Simulation summary

The (001) face of Y3Sc2 [C2/c] (film 4.1 angstroms in thickness) was studied in LDA (remark: doubtful: it includes the strain energy of another functional's geometry), where its surface formation energy equals 1.38 J m⁻².
Within HSE06, the (100) surface of Hg3SSe2 [Cmc21] (19.2 Å film) (remark: doubtful: it includes the strain energy of another functional's geometry) is found to have a surface formation energy of 0.10 J m⁻².
Within LDA, copper on the manganese site in Cu2Sb-type MnAlGe (1/8 substitution) is found to have a DOS near EF (about ±0.4 eV) of 0.464 states/eV per atom, a spin polarization near the Fermi level of -3.19 %, a net spin magnetization integrated over the cell of 15.54 Bohr magnetons and a maximum atom-resolved spin moment of 2.534 Bohr magnetons.
Within r²SCAN, Sb3Te2 [R-3m] is found to have a unit-cell parameter a of 4.236 angstrom and a lattice constant c of 31.09 angstrom.
Within HSE06, K3NbSe2Te2 [Fmm2] is found to have an effective mass of electrons of 0.97 m0.
The (010) face of YbBr2 [Pbca] (film 13.5 angstroms in thickness) was studied in HSE06 (remark: doubtful), where its theoretical Eg^dir equals 3.190 eV.
The (100) surface of Co3Ga2Ge2 [Immm] (5.8 Å film) was studied in PBEsol, where its surface formation energy equals 1.43 J m⁻².
Iron on the aluminum site (next to 1 Al and 4 Au) in Ba2Au2Al6Si3 [I4mm] (1/12 substitution) was studied in SevenNet-l3i5 (machine-learned potential) (remark: doubtful: it relaxed to a cell whose proportions differ from the given one's by over 8%), where its substitution energy equals 1.57 eV.
Mn2ZnC [R-3m] was studied in r²SCAN, where its DOS near EF (about ±0.2 eV) equals 0.460 states/eV per atom, its average Fermi velocity equals 3.408 10⁵ m/s, its spin polarization near the Fermi level equals -40.82 % and its maximum atom-resolved spin moment equals 2.578 Bohr magnetons.
Sulfur on the oxygen site in NbO [Pm-3m] (1/12 substitution) was studied in r²SCAN, where its substitution energy equals 4.19 eV.
Within r²SCAN, bismuth on the hafnium site (13-fold site) in Hf3Te2 [I4/mmm] (1/15 substitution) (remark: doubtful: it includes the strain energy of another functional's geometry) is found to have a substitution energy of 1.46 eV.
Within LAK, a neutral aluminum-on-gallium antisite defect (site 3 of 4) in Ga2AlN3 [Pm] (24-atom supercell, referenced to the pure elements) (remark: doubtful: it includes the strain energy of another functional's geometry) is found to have an E_f of -1.88 eV.
Within TASK, the (101) face of Cs2TeI4 [I4/mmm] (film 6.4 angstroms in thickness) is found to have a theoretical Eg^dir of 2.559 eV.
Within r2SCAN+rVV10, MoCuRu3Ni3 [Pmm2] is found to have a heat of formation of 0.12 eV atom⁻¹.
Within rev-vdW-DF2, a neutral tantalum-site vacancy (site 1 of 3) in Zr3Ta5C8 [C2/m] (48-atom supercell) is found to have a DOS near EF (about ±0.4 eV) of 0.266 states/eV per atom.
Within r2SCAN+SOC, niobium on the tantalum site in HfZrTaSi6 [P2] (1/4 substitution) (remark: doubtful: it includes the strain energy of another functional's geometry) is found to have a substitution energy of -0.21 eV.